{"compound": "Si(100)-(2×1), with one NH2 and one H on each dimer, and every NH2 on the same side of the row", "system": "reaction N-H* + AlCl3 → N-AlCl2* + HCl (first ligand exchange), 1.18 nm² cell", "method": "HSE06-D3(BJ)//r²SCAN+rVV10 with a ωB97M-V cluster correction", "remark": "not checked against measurements", "reactant adsorption energy (negative if bound) [eV]": -2.15, "final-state energy with the by-product desorbed, referenced to the isolated reactants [eV]": -0.89, "E(adsorbed products before desorption) − E(separated reactants) [eV]": -1.24, "desorption energy of the gas-phase product [eV]": 0.35}
{"compound": "chlorinated α-Al2O3(0001) surface with 5.1 terminal Cl/nm² and 5.1 bridging OH/nm²", "system": "etch step *AlCl + HF(g) → *AlCl-F + H (on 1 O) (HF splitting its H-F bond), 1.37 nm² slab model", "method": "r²SCAN+rVV10", "remark": "not checked against measurements", "reactant adsorption energy (negative if bound) [eV]": -0.52, "E(product) − E(separated reactants) [eV]": -0.47, "energy change for the same dissociation from isolated reactants to the lowest-energy product found, in any bonding arrangement [eV]": -0.75}
{"compound": "dried amorphous SiO2, with strained, exposed Si and 1.4 free OH per nm²", "system": "reaction O-H* + InMe3 → O-InMe2* + CH4 (first ligand exchange), lateral cell size 1.45 nm²", "method": "RPBE//r²SCAN+rVV10", "remark": "not checked against measurements; may bind too strongly, as part of the slab is held; one patch of a glass that a learned potential made", "reactant adsorption energy (negative if bound) [eV]": 0.05}
{"compound": "(0001) face of beta-Si3N4 carrying 6.0 NH2 and 6.0 NH groups per square nanometer", "system": "etch step (*N)2(*NH)SiCl + HF(g) → (*N)(*NH)SiClF + *NH (HF breaking the Si-N back bond (to *N)), 1.50 nm² slab model", "method": "rev-vdW-DF2//r²SCAN+rVV10", "remark": "not checked against measurements", "reactant adsorption energy (negative if bound) [eV]": -0.77, "E(product) − E(separated reactants) [eV]": 0.30, "reaction energy at the most favourable site found (product relative to separated reactants) [eV]": -0.07}
{"compound": "Cl-terminated Ge(001)-(2×1)", "system": "reaction P(SiH3)3(g) + Cl* → P(SiH3)2* + SiH3Cl(g) (exchange with a surface group; the two bonds swap partners) at a surface Ge atom, lateral cell area of 2.56 nm²", "method": "RPBE//r²SCAN+rVV10", "remark": "not checked against measurements", "adsorption energy before reaction (negative if bound) [eV]": 0.76, "energy change on going from the separated reactants to the separated products [eV]": 0.43, "energy of reaction from isolated reactants to adsorbed products, before any product desorbs [eV]": 1.75}